Formula; Symmetry; Method; Excess enthalpy over a mechanical mixture of Imm2 ScIn3AlN5 and Imm2 GaIn3AlN5 [meV per atom]
ScGaIn6Al2N10; C2; PET-OMAD-S (machine-learned potential); 2.654